Simulation summary

We ran LAK with a full core hole on r2SCAN geometries on an O atom (neighbours Zn at 1.84 Å (which has 4 O), Ga at 1.88 Å (5 O), In at 2.14 Å (6 O); 2.32 Å from the defect) at an O vacancy (charge 0; the missing O was bonded to 1 In, 1 Ga and 2 Zn; nearest metals Ga at 1.6 Å, Zn at 1.9 Å, Zn at 2.5 Å, In at 2.5 Å and Ga at 3.5 Å) in melt-quenched amorphous InGaZnO4 (quench rate 3 K/ps) (1 eV broadening, energy scale calibrated to ZnO's measured peak) (remark: not checked against measurements; a learned potential made the glass) and found that its peak cross-section of the O K-edge absorption (1st of 4 peaks) is 0.93 Mb, its peak cross-section of the O K-edge absorption (2nd of 4 peaks) is 0.64 Mb, its peak cross-section of the O K-edge absorption (3rd of 4 peaks) is 0.61 Mb and its peak cross-section of the O K-edge absorption (4th of 4 peaks) is 0.50 Mb.
We ran LAK with a full core hole on r2SCAN geometries on an O atom (neighbours In at 2.10 Å (which has 5 O), In at 2.15 Å (6 O), In at 2.26 Å (6 O)) in amorphous In2O3 (defect-free, quenched sample 2, 1 eV broadening, energy scale calibrated to ZnO's measured peak) (remark: not checked against measurements; a learned potential made the glass) and found that its peak cross-section of the O K-edge absorption (1st of 3 peaks) is 0.88 Mb, its peak cross-section of the O K-edge absorption (2nd of 3 peaks) is 0.74 Mb and its peak cross-section of the O K-edge absorption (3rd of 3 peaks) is 0.33 Mb.
We ran LAK with a full core hole on r2SCAN geometries on an O atom (neighbours Ga at 1.95 Å (which has 5 O), In at 2.11 Å (6 O), In at 2.16 Å (6 O)) in In-Ga-O in the amorphous phase (In:Ga at. ratio 1:1) (defect-free, quenched sample 4, 1 eV broadening, energy scale calibrated to ZnO's measured peak) (remark: not checked against measurements; a learned potential made the glass) and found that its peak cross-section of the O K-edge absorption (1st of 3 peaks) is 0.99 Mb, its peak cross-section of the O K-edge absorption (2nd of 3 peaks) is 0.84 Mb and its peak cross-section of the O K-edge absorption (3rd of 3 peaks) is 0.34 Mb.
We ran r2SCAN with a full core hole on an O atom (neighbours Zn at 1.97 Å (which has 4 O), In at 2.10 Å (6 O), In at 2.16 Å (5 O), In at 2.31 Å (5 O)) in amorphous In-Ga-Zn oxide (In:Ga:Zn = 3:1:2) (defect-free, quenched sample 1, 1 eV broadening, energy scale calibrated to ZnO's measured peak) (remark: not checked against measurements; a learned potential made the glass) and found that its peak cross-section of the O K-edge absorption (1st of 4 peaks) is 1.05 Mb, its peak cross-section of the O K-edge absorption (2nd of 4 peaks) is 0.69 Mb, its peak cross-section of the O K-edge absorption (3rd of 4 peaks) is 0.78 Mb and its peak cross-section of the O K-edge absorption (4th of 4 peaks) is 0.37 Mb.
We ran LAK with a full core hole on r2SCAN geometries on an O atom (neighbours In at 2.07 Å (which has 6 O), In at 2.12 Å (6 O), In at 2.21 Å (6 O), Zn at 2.30 Å (5 O)) in amorphous phase of In-Ga-Zn-O with 10:1:1 cation stoichiometry (defect-free, quenched sample 3, 1 eV broadening, energy scale calibrated to ZnO's measured peak) (remark: not checked against measurements; a learned potential made the glass) and found that its peak cross-section of the O K-edge absorption (1st of 2 peaks) is 0.95 Mb and its peak cross-section of the O K-edge absorption (2nd of 2 peaks) is 0.76 Mb.
When an O atom (neighbours In at 2.08 Å (which has 5 O), In at 2.10 Å (5 O), In at 2.21 Å (6 O), In at 2.29 Å (5 O)) in In-Zn-O in the amorphous phase (In:Zn at. ratio 1:1) (defect-free, quenched sample 3, 1 eV broadening, energy scale calibrated to ZnO's measured peak) is calculated with r2SCAN with a full core hole (remark: not checked against measurements; a learned potential made the glass), the peak cross-section of the O K-edge absorption (1st of 2 peaks) is 1.08 Mb and the peak cross-section of the O K-edge absorption (2nd of 2 peaks) is 0.68 Mb.
When an O atom (neighbours Zn at 1.92 Å (which has 4 O), Zn at 2.01 Å (4 O), Zn at 2.04 Å (4 O), In at 2.09 Å (6 O)) in In-Zn-O in the amorphous phase (In:Zn at. ratio 1:3) (defect-free, quenched sample 3, 1 eV broadening, energy scale calibrated to ZnO's measured peak) is calculated with r2SCAN with half a core hole (remark: not checked against measurements; a learned potential made the glass), the peak cross-section of the O K-edge absorption (1st of 4 peaks) is 0.81 Mb, the peak cross-section of the O K-edge absorption (2nd of 4 peaks) is 0.96 Mb, the peak cross-section of the O K-edge absorption (3rd of 4 peaks) is 0.92 Mb and the peak cross-section of the O K-edge absorption (4th of 4 peaks) is 0.80 Mb.
When an O atom (of a hydroxyl; neighbours Zn at 2.07 Å (which has 4 O), In at 2.22 Å (5 O); H at 0.998 Å; 1.0 Å from the defect) at interstitial H (charge +1; as a hydroxyl; nearest metals Zn at 2.5 Å, In at 2.6 Å, Ga at 2.7 Å, In at 2.8 Å and Zn at 2.9 Å) in amorphous In-Ga-Zn oxide (In:Ga:Zn = 1:1:4) (1 eV broadening, energy scale calibrated to ZnO's measured peak) is calculated with r2SCAN with a full core hole (remark: not checked against measurements; a learned potential made the glass), the peak cross-section of the O K-edge absorption (1st of 4 peaks) is 0.70 Mb, the peak cross-section of the O K-edge absorption (2nd of 4 peaks) is 0.71 Mb, the peak cross-section of the O K-edge absorption (3rd of 4 peaks) is 1.42 Mb and the peak cross-section of the O K-edge absorption (4th of 4 peaks) is 0.43 Mb.
We ran LAK with a full core hole on r2SCAN geometries on an O atom (neighbours In at 2.04 Å (which has 6 O), In at 2.06 Å (5 O), In at 2.07 Å (3 O); 3.63 Å from the defect) at an O vacancy (charge 0; the missing O was bonded to 4 In; nearest metals In at 1.8 Å, In at 2.2 Å, In at 2.3 Å, In at 2.4 Å and Ga at 3.6 Å) in In-Ga-O in the amorphous phase (In:Ga at. ratio 3:1) (1 eV broadening, energy scale calibrated to ZnO's measured peak) (remark: not checked against measurements; a learned potential made the glass) and found that its peak cross-section of the O K-edge absorption (1st of 4 peaks) is 0.81 Mb, its peak cross-section of the O K-edge absorption (2nd of 4 peaks) is 0.82 Mb, its peak cross-section of the O K-edge absorption (3rd of 4 peaks) is 0.60 Mb and its peak cross-section of the O K-edge absorption (4th of 4 peaks) is 0.42 Mb.
When an O atom (of a hydroxyl; neighbours In at 2.17 Å (which has 5 O), In at 2.24 Å (6 O), In at 2.33 Å (6 O); H at 0.977 Å; 0.98 Å from the defect) at interstitial H (charge +1; as a hydroxyl; nearest metals In at 2.5 Å, In at 2.6 Å, In at 2.8 Å, Ga at 3.1 Å and In at 3.1 Å) in amorphous phase of In-Ga-Zn-O with 4:1:1 cation stoichiometry (1 eV broadening, energy scale calibrated to ZnO's measured peak) is calculated with r2SCAN with a full core hole (remark: not checked against measurements; a learned potential made the glass), the peak cross-section of the O K-edge absorption (1st of 2 peaks) is 1.38 Mb and the peak cross-section of the O K-edge absorption (2nd of 2 peaks) is 0.99 Mb.
We ran LAK with a full core hole on r2SCAN geometries on an O atom (of a hydroxyl; neighbours Zn at 2.00 Å (which has 4 O), Zn at 2.12 Å (5 O), Zn at 2.19 Å (5 O); H at 0.990 Å; 0.99 Å from the defect) at interstitial H (charge +1; as a hydroxyl; nearest metals Zn at 2.4 Å, Zn at 2.5 Å, Zn at 2.6 Å, Zn at 2.8 Å and Zn at 2.9 Å) in amorphous phase of In-Ga-Zn-O with 1:3:6 cation stoichiometry (1 eV broadening, energy scale calibrated to ZnO's measured peak) (remark: not checked against measurements; a learned potential made the glass; includes a lasting rearrangement of the glass) and found that its peak cross-section of the O K-edge absorption (1st of 2 peaks) is 1.01 Mb and its peak cross-section of the O K-edge absorption (2nd of 2 peaks) is 1.61 Mb.
We ran LAK with a full core hole on r2SCAN geometries on an O atom (neighbours Ga at 1.83 Å (which has 4 O), Ga at 1.97 Å (5 O), In at 2.15 Å (6 O)) in amorphous In-Ga-Zn oxide (In:Ga:Zn = 4:2:3) (defect-free, quenched sample 1, 1 eV broadening, energy scale calibrated to ZnO's measured peak) (remark: not checked against measurements; a learned potential made the glass) and found that its peak cross-section of the O K-edge absorption (1st of 2 peaks) is 1.05 Mb and its peak cross-section of the O K-edge absorption (2nd of 2 peaks) is 0.86 Mb.
When an O atom (neighbours Ga at 1.84 Å (which has 4 O), Ga at 1.86 Å (5 O), Zn at 1.91 Å (5 O)) in amorphous phase of In-Ga-Zn-O with 1:3:2 cation stoichiometry (defect-free, quenched sample 3, 1 eV broadening, energy scale calibrated to ZnO's measured peak) is calculated with LAK with a full core hole on r2SCAN geometries (remark: not checked against measurements; a learned potential made the glass), the peak cross-section of the O K-edge absorption (1st of 3 peaks) is 0.94 Mb, the peak cross-section of the O K-edge absorption (2nd of 3 peaks) is 0.72 Mb and the peak cross-section of the O K-edge absorption (3rd of 3 peaks) is 0.38 Mb.
When an O atom (neighbours Ga at 1.87 Å (which has 4 O), Zn at 2.00 Å (4 O), In at 2.15 Å (5 O), In at 2.43 Å (6 O)) in amorphous phase of In-Ga-Zn-O with 5:1:3 cation stoichiometry (defect-free, quenched sample 2, 1 eV broadening, energy scale calibrated to ZnO's measured peak) is calculated with LAK with a full core hole on r2SCAN geometries (remark: not checked against measurements; a learned potential made the glass), the peak cross-section of the O K-edge absorption (1st of 2 peaks) is 1.29 Mb and the peak cross-section of the O K-edge absorption (2nd of 2 peaks) is 0.32 Mb.
When an O atom (neighbours In at 2.13 Å (which has 6 O), In at 2.20 Å (6 O), In at 2.25 Å (6 O), In at 2.30 Å (6 O)) in amorphous In-Ga-Zn oxide (In:Ga:Zn = 5:1:6) (defect-free, quenched sample 3, rearranged to a lower form, 1 eV broadening, energy scale calibrated to ZnO's measured peak) is calculated with LAK with a full core hole on r2SCAN geometries (remark: not checked against measurements; a learned potential made the glass), the peak cross-section of the O K-edge absorption (1st of 3 peaks) is 1.12 Mb, the peak cross-section of the O K-edge absorption (2nd of 3 peaks) is 0.69 Mb and the peak cross-section of the O K-edge absorption (3rd of 3 peaks) is 0.79 Mb.
We ran LAK with a full core hole on r2SCAN geometries on an O atom (neighbours Zn at 1.94 Å (which has 4 O), In at 2.01 Å (5 O), In at 2.10 Å (6 O), Zn at 2.19 Å (4 O); 2.2 Å from the defect) at an O vacancy (charge +2; the missing O was bonded to 2 In, 1 Ga and 1 Zn; nearest metals Zn at 2.1 Å, In at 2.4 Å, Ga at 2.5 Å, In at 2.7 Å and Zn at 3.3 Å) in amorphous phase of In-Ga-Zn-O with 3:1:1 cation stoichiometry (1 eV broadening, energy scale calibrated to ZnO's measured peak) (remark: not checked against measurements; a learned potential made the glass; includes a lasting rearrangement of the glass) and found that its peak cross-section of the O K-edge absorption (1st of 4 peaks) is 0.91 Mb, its peak cross-section of the O K-edge absorption (2nd of 4 peaks) is 0.75 Mb, its peak cross-section of the O K-edge absorption (3rd of 4 peaks) is 0.64 Mb and its peak cross-section of the O K-edge absorption (4th of 4 peaks) is 0.40 Mb.
When an O atom (neighbours Ga at 1.83 Å (which has 4 O), Ga at 1.96 Å (5 O), Zn at 2.00 Å (4 O)) in amorphous In-Ga-Zn oxide (In:Ga:Zn = 1:1:2) (defect-free, quenched sample 1, 1 eV broadening, energy scale calibrated to ZnO's measured peak) is calculated with r2SCAN with a full core hole (remark: not checked against measurements; a learned potential made the glass), the peak cross-section of the O K-edge absorption (1st of 3 peaks) is 1.18 Mb, the peak cross-section of the O K-edge absorption (2nd of 3 peaks) is 0.68 Mb and the peak cross-section of the O K-edge absorption (3rd of 3 peaks) is 0.52 Mb.
When an O atom (of a hydroxyl; neighbours Zn at 1.94 Å (which has 4 O), In at 2.06 Å (5 O); H at 0.979 Å; 0.98 Å from the defect) at interstitial H (charge +1; as a hydroxyl; nearest metals Zn at 2.5 Å, Zn at 2.5 Å, Zn at 2.5 Å, In at 2.6 Å and In at 2.7 Å) in amorphous phase of In-Ga-Zn-O with 2:1:2 cation stoichiometry (1 eV broadening, energy scale calibrated to ZnO's measured peak) is calculated with r2SCAN with a full core hole (remark: not checked against measurements; a learned potential made the glass; the structure isn't a minimum in HSE06), the peak cross-section of the O K-edge absorption (1st of 3 peaks) is 1.08 Mb, the peak cross-section of the O K-edge absorption (2nd of 3 peaks) is 0.99 Mb and the peak cross-section of the O K-edge absorption (3rd of 3 peaks) is 0.69 Mb.
We ran r2SCAN with a full core hole on an O atom (of a hydroxyl; neighbours Ga at 1.87 Å (which has 4 O), Ga at 1.94 Å (6 O); H at 1.007 Å; 1.01 Å from the defect) at interstitial H (charge +1; as a hydroxyl; nearest metals Ga at 2.3 Å, In at 2.4 Å, Ga at 2.5 Å, Ga at 2.8 Å and In at 3.0 Å) in amorphous phase of In-Ga-Zn-O with 2:1:1 cation stoichiometry (1 eV broadening, energy scale calibrated to ZnO's measured peak) (remark: not checked against measurements; a learned potential made the glass) and found that its peak cross-section of the O K-edge absorption (1st of 2 peaks) is 1.16 Mb and its peak cross-section of the O K-edge absorption (2nd of 2 peaks) is 1.33 Mb.